compound; symmetry; case; functional; remark; surface energy [J/m²]
Sr16Bi8Sc7RhO48(11-1); P-1; -; r²SCAN; may be polar; 1.25
Cs2BiInS4(121); P2/c; -; r2SCAN+rVV10; -; 0.28
AgZn23O24(101); C2/m; -; r²SCAN; -; 0.86
LuGeSe3(101); P2_1/c; -; r2SCAN+rVV10; -; 0.49
HfTa2Co2CuInSn2(100); Imm2; no spin; r²SCAN; -; 2.19
NaCa3AlAs2Se2(10-1); P2/m; -; r2SCAN+rVV10; -; 0.61
BaYHO2(102); P4/mmm; -; r²SCAN; -; 0.71
InGa3Se5(011); P1; -; r²SCAN; -; 0.30
Ac2MgGeO6; Cmc21; (221) surface; r²SCAN; may be polar; 0.92
In9Sn7PTe15(12-32); R-3m; -; r2SCAN+rVV10; -; 0.41
CoIn3(112); P4_2/mnm; no spin; r2SCAN+rVV10; -; 1.09
Co3NiPd2(010); Pm; -; r²SCAN; -; 1.84
FeGeSi30(001); P1; no spin; r²SCAN; may be polar; 1.40
ScSiSe(001); P4/nmm; -; r²SCAN; -; 0.19
β-cristobalite-type germanium(IV) oxide(101); I-42d; -; r²SCAN; -; 0.68
Ac3TlO(100); Pm-3m; -; r2SCAN+rVV10; -; 0.85